Simulation summary

Formula; Symmetry; Case; Theory; Remark; Result
CdGaAlS4; I-4; gap: G0W0, wavelength: 589, thickness: 500; r2SCAN with independent particles and G0W0's gap, where absorption reaches 1 per μm; -; threshold energy hν for an absorption coefficient of 1 per micron 4.10 eV
BiSbTe3; P2_1/m; -; r2SCAN+rVV10; -; net magnetic moment μ 0.0 μB per atom
Ba3SrAl2Os2O12; Pn-3m; -; r2SCAN; -; "shear modulus μ 105 GPa; Young's modulus E 264 GPa"
ZnSnO; Pm; -; r2SCAN+rVV10; without spin-orbit coupling; calculated Eg 0.1 eV